We ran RPBE at r2SCAN's lattice on C on N's site next to P on Si's site in β-Si3N4 (space group P63/m) (charge +1, Cs symmetry, atom: the defect's C, with 1 P and 2 Si as neighbours) and found that its Einstein frequency along the stiffest axis (all other atoms fixed) is 914 cm^-1. We ran r²SCAN on an O atom (bonded to 2 In and 1 Ga; 3.83 Å from the defect) at an O vacancy holding one H (charge +1; as H on metal; the missing O was bonded to 1 In, 1 Ga and 1 Zn; nearest metals Zn at 1.8 Å, In at 2.2 Å, Ga at 2.7 Å, Zn at 3.3 Å and Zn at 3.7 Å) in a-InGaZnO (In:Ga:Zn = 1:3:2) (remark: such values missed their lab check; a learned potential made the glass) and found that its ¹⁷O quadrupole coupling C_Q (eQV_zz/h) is 3.83 MHz and its electric field gradient asymmetry parameter is 0.46. We ran r2SCAN ΔSCF on r2SCAN+rVV10 geometries on an O atom (bonded to C, and to Al of the surface; one of 2 alike) of intact adsorbed Cr(CO)6 on pristine NiAl (110) facet (surface coverage 1.08 nm⁻²) (remark: its lab check passed, but had no case like this; at best metastable, as a reacted form is lower) and found that its E_B(O 1s) (E_F = 0, calibrated to one experimental line) is 531.66 eV. We ran HSE on the vacancy-vacancy pair (Vac_{O}–Vac_{Ti}) in tetragonal SrTiO3 (q = -1, S = 1/2, O site (4 Sr + 2 Ti neighbors, mean distance 2.49 Å), point group ~C1) (remark: this charge is never the stable one; some of the distortion may be the host's own) and found that its N↑ − N↓ summed over all O atoms is 1.05 electrons, its N↑ − N↓ summed over all Sr atoms is -0.01 electrons and its N↑ − N↓ summed over all Ti atoms is -0.04 electrons. We ran GGA-PBEsol on rutile-structured TiO2 ((110) film clamped to the lattice of SnO2, space group Ima2, the ideal rutile cell's axes a ≤ b, single domain at 0 K and fixed strain) (remark: the same calculation in r2SCAN+rVV10 missed its lab check; the cell is polar, so this may be a frozen ferroelectric's response; undoped rutile TiO2 comes out much too soft) and found that its out-of-plane dielectric constant between fields of ±1 MV/cm is 37.6, its out-of-plane induced polarization at 1 MV/cm is 3.24 μC/cm² and its out-of-plane energy storage density at 1 MV/cm is 1.62 J/cm³. When substitutional Y on the La site (Y_{La}) in hexagonal La2O3 (M_tot = 0 μ_B at q = 0, M_tot = 1 μ_B at q = -1) is calculated with r²SCAN (remark: one charge would lose its carrier to a band; the host itself traps this carrier about as well; this method missed its lab check), the acceptor ionization energy (0/-) is 4.33 eV and the (0/-) thermodynamic transition level below the conduction band edge is -0.10 eV. When an O atom (bonded to 2 In and 2 Ga; 3.83 Å from the defect) at an O vacancy (charge 0; the missing O was bonded to 1 In and 2 Ga; nearest metals Ga at 2.0 Å, In at 2.0 Å, Ga at 2.7 Å, Ga at 3.2 Å and In at 3.5 Å) in In-Ga-O in the amorphous phase (In:Ga at. ratio 3:1) is calculated with r²SCAN (remark: not checked against measurements; a learned potential made the glass; with the core hole its sign may differ), the initial-state O 1s binding energy relative to the average for oxygen in the defect-free film is 0.56 eV and the initial-state O 1s core-level shift (CLS) from the same atom's binding energy in the pristine structure is -0.10 eV. When AlHF2 adsorbed on Al-terminated Al3Ta(110) is calculated with rev-vdW-DF2, the d_min(Al–Ta), adsorbate Al to surface Ta is 2.79 Å, the shortest bond from adsorbate Al to surface Al is 2.85 Å, the d_min(F–Al), adsorbate F to surface Al is 1.90 Å, the r(Al–F) within the adsorbate is 1.86 Å and the r(Al–H) within the adsorbate is 1.59 Å. We ran r2SCAN with HSE06 band edges on substitutional W (W_{Ge}) in diamond-cubic Ge (space group Fd-3m) (remark: a charge may not be stable; a further charge may be stable; this method missed its lab check) and found that its highest thermodynamically stable charge state is 0.00 e and its lowest thermodynamically stable charge state is -1 e. When the surface reaction PO(ads) → O(ads) + P(ads) on Si-terminated NiSi2(111) is calculated with r2SCAN+rVV10//rev-vdW-DF2 (remark: the same calculation in rev-vdW-DF2 missed its lab check), the activation energy (E_a) relative to the adsorbed reactant state is 0.92 eV. We ran r²SCAN on wurtzite ZnO with Mg on 50% of the cation sites (stress-free, one quasi-random Zn24Mg24O48 cell, uniform polarization reversal through the layered hexagonal structure) and found that its spontaneous polarization P_s (half the switched charge along c) is 80.6 μC/cm². We ran HSE on Nb3AsTe3 (space group P63/m) (r2SCAN-optimized geometry) and found that its Sharvin conductance per unit area through the (0001) plane is 0.197 ×10¹⁵ S/m², its Sharvin conductance per unit area through the (10-10) plane is 0.0919 ×10¹⁵ S/m², its Sharvin conductance per unit area through the (11-20) plane is 0.0917 ×10¹⁵ S/m² and its Sharvin conductance per unit area through the (10-11) plane is 0.186 ×10¹⁵ S/m². When the C11b MoSi2(110) / one sheet of graphene / C11b MoSi2(110) junction (from the bottom layer upward, supercells of 4:13:4 surface cells, maximum applied strain 1.1%, layer-to-layer rotations of 16° then 16° in the close-packed rows, zigzag rows for the sheet) is calculated with r2SCAN+rVV10 (remark: an idealized interface), the interlayer spacing (between the lower MoSi2 and the graphene) is 3.30 Å, the shortest Si-C distance (between the lower MoSi2 and the graphene) is 3.30 Å and the shortest Mo-C distance (between the lower MoSi2 and the graphene) is 3.28 Å. We ran r2SCAN+rVV10 on the ligand transfer F* + Al(CH3)3 → CH3* + AlF(CH3)2, which hands CH3 to a top Al atom (originally bonded to 2 O and 2 F) on fluorinated α-phase Al2O3(0001) with 10.2 F per square nanometre (1.37 nm² slab cell) (remark: the saddle may be that of another motion; the starting site has a lower form) and found that its C-Al separation at the saddle point (bond formed in the reaction) is 1.95 Å, its Al-F separation at the saddle point (bond formed in the reaction) is 1.76 Å, its r(Al-C) at the TS, bond broken is 3.13 Å, its r(F-Al) at the TS, bond broken is 1.87 Å and its minimum possible magnitude of the TS imaginary frequency is 41 cm^-1. When the reaction Ir(acac)2* → Ir(CH3C(O)CHC(CH2)O)(acac)* + H* on Si-terminated IrSi(011) (axes b < a < c) (acac: acetylacetonate) is calculated with rev-vdW-DF2, the breaking C-H bond distance at the TS is 1.44 Å, the transition-state imaginary-mode wavenumber with immobile slab atoms, sign dropped is 707 cm^-1, the Bader charge on the adsorbate in the transition state (net) is -2.03 e and the zero-point energy contribution to the forward activation barrier is -0.16 eV. When an O atom (of a hydroxyl; neighbours Zn at 1.94 Å (which has 4 O), Zn at 1.95 Å (4 O), In at 2.56 Å (4 O); H at 0.995 Å; 1.0 Å from the defect) at interstitial H (charge -1; as a hydroxyl; nearest metals Zn at 2.4 Å, Zn at 2.4 Å, Zn at 2.4 Å, Zn at 2.9 Å and Zn at 3.0 Å) in amorphous form of InGaZnO4 is calculated with LAK ΔSCF on r2SCAN geometries (remark: a learned potential made the glass; metals trap two of the electrons, and in HSE06 such forms are almost never as stable as charge +1; includes a lasting rearrangement of the glass; without the cell's charged background, about 0.2 eV higher per unit of positive charge), the ΔBE(O 1s) relative to the O mean in the defect-free film is 0.92 eV.